DFT results

crystal  space group  case  theory  remark  result
LiInI₄O₁₂  -  Ge_I defect (site 2 of 2) in a sheet, 1 of 8 replaced  PBEsol  -  electron affinity χ 6.47 eV
ordered Mg₀.₄Zn₀.₆Te  I-4m2  (100)-oriented surface, t_film = 8.8 Å  PBEsol  -  surface energy γ 0.33 J/m²
Mg₂Ir₂Ga  P4/mbm  Vac_Ga[0] defect, 40-atom supercell  r2SCAN  -  density of states within about 0.4 eV of the Fermi energy 0.375 states/eV per atom
Cs2IrCl4Br2  I4/mmm  (100) surface, 11.1 Å film  r2SCAN  -  magnetic moment per atom 0.11 μB per atom
Zr₃SiS₈  P-3m1  -  LDA  -  V/N 20.0 Å³/atom
Cd₂SnGeAs₄  C2  -  MS-PBEl  -  V/N 27.3 Å³/atom
HfGe₃Si₂N₈  C2/m  Si_Ge[0] defect (6-fold site), 28-atom cell, μi = μi(pure element)  HSE06  doubtful: it includes the strain energy of another functional's geometry  ΔEf -2.36 eV
MgNi₂O₄  Cmcm  Fᵢ[0] defect, 42-atom supercell  HSE06  -  total spin moment per cell 13 Bohr magnetons; max. atomic spin moment ms 1.263 Bohr magnetons